Crystal & Space group & Theory & Energy of formation [eV per atom] \\
\hline
SrScPt2Ga & I-4m2 & r²SCAN & -1.04 \\
rhombohedral Sr$_4$Au$_2$Zn & R$\bar{3}$m, #166 & r²SCAN & -0.50 \\